Calculated properties

r2SCAN shifted to the HSE06 gap predicts that CuGeF5 (Immm) has a real part of the refractive index for E ∥ a at 589 nm of 1.32, a refractive index n along [010] at λ = 589 nm of 1.35 and a refractive index nc at 589 nm of 1.86.

r2SCAN shifted to the HSE06 gap predicts that Ta2TeO8 (C2/m) has a refractive index n at 37° from [100] (λ = 589 nm) of 1.89, a refractive index n along [010] at λ = 589 nm of 1.90 and a refractive index (589 nm, 46° from c) of 2.01.

r2SCAN+rVV10 shifted to the HSE06 gap gives RbKCu4P2 (I-4m2) a refractive index at 589 nm (E ⊥ c) of 3.76 and a refractive index nc at 589 nm of 4.02.

r2SCAN+rVV10 shifted to the HSE06 gap gives LaSr2KSe4 (P2/m) a refractive index (589 nm, 42° from c) of 2.36, a refractive index n along [010] at λ = 589 nm of 2.39 and a refractive index n at 24° from [100] (λ = 589 nm) of 2.47.